Computed values

Ga2Sr4O7 (P21/c) was studied in r²SCAN, where its CBM effective mass equals 0.41 m_e.